Simulation summary

Task: estimate the r2SCAN ΔSCF on r2SCAN+rVV10 geometries result for a surface Ti atom (bonded to 8 Si, and to N of the adsorbate; 0.1 Å below the adsorbate-free surface's top heavy atom) beside intact adsorbed NH on bare (001) surface of C54-TiSi2 (coverage 0.64 per nm²) (remark: its lab check passed, but had no case like this; the thin slab distorts; the surface is metastable, as it has a lower form; its calibration, in a metal, may not carry over).
Answer: Ti 2p3/2 core-level binding energy (CLBE, Fermi-level reference, aligned to one measured peak) 453.81 eV

Q: What does PBEsol ΔSCF on r2SCAN+rVV10 geometries give for a Ti atom (in Cl3Ti; bonded to 3 Cl, and to As of the surface) of the adsorbed product of the step TiCl4 → TiCl3* + Cl* on bare GaAs(110) (coverage 0.74 per nm²) (remark: its lab check passed, but had no case like this; its calibration, in a metal, may not carry over; the product may have lower forms; less sure, as electrons probably drifted into a level that the hole pulls down; less sure for a transition metal in a compound)?
A: The Ti 2p3/2 BE (vs. E_vac of the adsorbate-free surface, one-point calibration to experiment) is 460.96 eV.

Q: What does r2SCAN ΔSCF on r2SCAN+rVV10 geometries give for a surface Ti atom (bonded to 5 N, and to Si of the adsorbate; level with the adsorbate-free surface's top heavy atom) beside intact adsorbed SiH3 on pristine TiN (100) facet (coverage 0.86 per nm²) (remark: its lab check passed, but had no case like this; its calibration, in a metal, may not carry over)?
A: The Ti 2p3/2 core-level binding energy (CLBE, Fermi-level reference, aligned to one measured peak) is 454.86 eV.

Q: What does PBEsol ΔSCF on r2SCAN+rVV10 geometries give for a Ti atom (in Cl3Ti; bonded to 3 Cl, and to 2 Ge and 2 Si of the surface) of reacted TiCl4 (split into Cl3Ti (on Ge and Si) and Cl (on Si)) on (100)-oriented Si0.5Ge0.5 with a bare surface (tilted dimers, p(2×2) superstructure) (coverage 0.82 per nm²) (remark: its lab check passed, but had no case like this; one random arrangement of the alloy; its calibration, in a metal, may not carry over; other products may be lower; less sure, as electrons probably drifted into a level that the hole pulls down; less sure for a transition metal in a compound)?
A: The Ti 2p3/2 BE (vs. E_vac of the adsorbate-free surface, one-point calibration to experiment) is 460.28 eV.

Q: What does LAK ΔSCF on r2SCAN geometries give for a Ti atom (bonded to 2 C at 2.02 Å, 1 O at 2.05 Å and 2 Al at 2.83 to 2.91 Å; bonded to the added O; 2.2 Å into the electrode from the electrode's other outer plane) at interstitial O (4.1 Å into the electrode from the electrode's outer plane) in a stack of monoclinic HfO2(001) between Ti3AlC(001) electrodes (remark: atoms' shifts narrowly missed their lab check; one small model of the interface; the stack's own moments are left out)?
A: The Ti 2p3/2 XPS peak position in binding energy (EF = 0, calibrated to one measured peak) is 454.23 eV and the Ti 2p core-electron binding energy (CEBE) minus its mean inside the electrode without the defect is 0.12 eV.

Task: estimate the HSE06 ΔSCF on r2SCAN+rVV10 geometries result for a surface Ti atom (bonded to 5 O, and to O of the adsorbate; 0.7 Å below the adsorbate-free surface's top heavy atom) beside intact adsorbed SiMe3(OMe) on clean anatase-TiO2(101) slab (coverage 0.86 per nm²) (remark: its lab check passed, but had no case like this; its calibration, in a metal, may not carry over; less sure, as electrons probably drifted into a level that the hole pulls down; less sure for a transition metal in a compound).
Answer: Ti 2p3/2 BE (vs. E_vac of the adsorbate-free surface, one-point calibration to experiment) 463.73 eV